ScNiAgF6 (space group P-31c)
functional: r2SCAN+U
mean Bader charge (Ag): 0.84 e
mean Bader charge (Ni): 1.49 e
mean Bader charge (Sc): 2.24 e
mean Bader charge (F): -0.76 e